Simulation summary

Within DFT (r2SCAN), CrOs2Ir4 (space group P63/mmc) is found to have a density of 20.40 g/cm³, an energy above competing phases of 122 meV/atom, a cohesive energy of 6.92 eV/atom and a states at Fermi level of 0.70 per eV per atom.